Computed values

At the LDA level, monolayer SnSiSeTe adopting the SnS structure, with Si and Te located above Sn and Se (displacement switched to the zigzag direction, polar lattice kept) (remark: not checked against measurements; the gap closes, so it's sensitive to the k-mesh) shows a ΔE vs. the polar structure of 7.11 meV per 4-atom cell. At the LDA level, a Janus monolayer of SnS-type Si$_{2}$SeTe with the SiSe half above and the SiTe half below (nonpolar reference, at the polar phase's lattice) (remark: not checked against measurements; rough, as the gap is nearly or fully closed; the gap closes away from the polar form, so it's sensitive to the k-mesh; the gap closes, so it's sensitive to the k-mesh) shows a ΔE vs. the polar structure of 69.35 meV per 4-atom cell.